DFT results

RPBE ΔSCF on r2SCAN+rVV10 geometries gives a surface Ir atom (bonded to 9 Ir, and to O of the adsorbate; 1.2 Å below the adsorbate-free surface's top heavy atom; one of 2 alike) beside reacted EtCOOH (split into C3H5O (on Ir and O) and OH (on Ir)) on Ir(111)-(2×2)-O (θ = 1/4, fcc sites) (coverage 0.98 × 10¹⁴ cm⁻²) (remark: its lab check passed, but had no case like this; other products may be lower) a binding energy of the Ir 4f7/2 photoemission line (zero at the Fermi level, calibrated using one measured line) of 60.76 eV and a ΔBE(Ir 4f7/2) vs. the substrate peak of -0.05 eV.